Calculations on TaSrBa2O6 (P21/c, monoclinic) with r2SCAN+SOC yield an electronic DOS in a window of about ±0.4 eV centered on the Fermi energy of 0.988 states/eV per atom.
With r²SCAN, we obtain for the neutral point defect V_Zn in ZnIr2Sr (R-3m, rhombohedral) (32-site supercell) an electronic DOS in a window of about ±0.4 eV centered on the Fermi energy of 0.731 states/eV per atom.
With LDA, we obtain for the point defect Au_Cu (4-fold site) in Cu3MgBa2Sb4 (C222, orthorhombic) (1/9 substitution) an electronic DOS in a window of about ±0.4 eV centered on the Fermi energy of 0.184 states/eV per atom.
Calculations on Pb3Si3C4Ge2 (Cm, monoclinic) with r²SCAN yield an electronic DOS in a window of about ±0.4 eV centered on the Fermi energy of 0.225 states/eV per atom.
Calculations on the point defect Ca_Sr in AgPd4Sr (F-43m, cubic) (1/4 substitution) with r2SCAN+SOC yield an electronic DOS in a window of about ±0.4 eV centered on the Fermi energy of 0.568 states/eV per atom.
Calculations on the point defect Zn_Si in Ni3CaSi2 (P6/mmm, hexagonal) (1/12 substitution) with LDA yield an electronic DOS in a window of about ±0.4 eV centered on the Fermi energy of 0.551 states/eV per atom.
With HSE, we obtain for the point defect Pb_In (6-fold site) in In3Ni (P42/mnm, tetragonal) (1/24 substitution) an electronic DOS in a window of about ±0.4 eV centered on the Fermi energy of 0.381 states/eV per atom.
Calculations on the point defect Cd_Zn (site 2 of 3) in Zn9Hf2Sc (C2/m, monoclinic) (1/27 substitution) with r²SCAN yield an electronic DOS in a window of about ±0.4 eV centered on the Fermi energy of 0.582 states/eV per atom.